Calculated properties

* Ti6PtSe2 (P-62m, hexagonal): r2SCAN meta-GGA volume 16.3 Å3/atom
* K5O2Cl (I4/mcm, tetragonal): r2SCAN meta-GGA volume 23.8 Å3/atom
* ScPdAuZn (F-43m): r2SCAN meta-GGA volume 16.5 Å3/atom
* HgMnF6 (R-3, rhombohedral): r2SCAN+U volume 13.3 Å3/atom
* Pb2Cu2Cl7 (C2/m, monoclinic): r2SCAN+rVV10 volume 27.2 Å3/atom
* MgGaAlGe (Pm): r2SCAN meta-GGA volume 18.5 Å3/atom
* Pt6Cu5Au (Immm): r2SCAN meta-GGA volume 14.0 Å3/atom
* Sr2CaPuO6 (P2_1/c, monoclinic): r2SCAN+U volume 15.0 Å3/atom
* RbKGa2H8 (R-3): r2SCAN meta-GGA volume 16.6 Å3/atom
* LaRh3GaB (Cmcm, orthorhombic): r2SCAN meta-GGA volume 17.1 Å3/atom
* La4GeSi (Pmmn, orthorhombic): r2SCAN meta-GGA volume 28.4 Å3/atom
* CoNi2Cu (P4/mmm): r2SCAN meta-GGA volume 10.8 Å3/atom